{"compound": "a free-standing (-111) film of 6 cation layers cut from monoclinic (P21/c) ZrO2", "system": "2×1 cell, bare, doped with 2 Al for Zr and 1 O vacancy per 89 Å² cell, dopants in the middle layers", "method": "LDA on r2SCAN+rVV10 geometries", "remark": "not checked against measurements", "E_sol (α-Al2O3 and m-ZrO2 references) [eV per Al]": 1.773, "vacuum-level step change abs(ΔE_vac(doped) − ΔE_vac(undoped)) [eV]": 0.06}
{"compound": "free-standing rutile (P42/mnm) GeO2(110) slab with 6 cation layers", "system": "2×1 cell, bare faces, 2 aluminum in place of germanium and 1 oxygen vacancy per 36 Å² cell, dopants in the middle layers", "method": "PBEsol on r2SCAN+rVV10 geometries", "remark": "not checked against measurements", "solution energy (taking up corundum and giving off rutile GeO2) [eV per Al]": 0.703, "vacuum-level step change abs(ΔE_vac(doped) − ΔE_vac(undoped)) [eV]": 0.05}
{"compound": "freestanding (111)-oriented HfO2 thin film 6 cation layers thick, cut from the ferroelectric orthorhombic Pca2_1 phase", "system": "polar axis c, with 1 × (OH⁻ added on the positive face and H⁺ added on the negative face), doped with 1 Al for Hf and 1 interstitial H per 45 Å² cell, dopants in the outermost cation layer at the polarization's positive face", "method": "r2SCAN on r2SCAN+rVV10 geometries", "remark": "not checked against measurements", "solution energy (corundum and H2O consumed, monoclinic HfO2 formed) [eV per Al]": -0.391}